Computed values

V(SO4)2 (P1) by r²SCAN+U => average net Bader charge per V atom 2.32 e, average net Bader charge per S atom 4.08 e, average net Bader charge per O atom -1.31 e
monoclinic AgLiPu2Se4 (No. 10) by r²SCAN => E_hull 14 meV/atom, E_coh per atom 4.13 eV atom⁻¹, ρ 7.72 g cm⁻³, ΔEf with SOC -1.476 eV atom⁻¹
monoclinic ordered RhGe0.25Si0.75 (No. 6) by r²SCAN => interband part of Im ε(ω) at a photon energy of 3 eV 18, interband part of Im ε(ω) at a photon energy of 5 eV 11
NbAsO4 (Pnna) by r²SCAN => principal component of the electric field gradient at the niobium site 15.9 ×10²¹ V/m², electric field gradient asymmetry η at the niobium nucleus 0.54, abs(CQ) for Nb 123 MHz, highest nuclear quadrupole resonance frequency of niobium 20.0 MHz, principal component of the electric field gradient at the arsenic site -27.2 ×10²¹ V/m², electric field gradient asymmetry η at the arsenic nucleus 0.80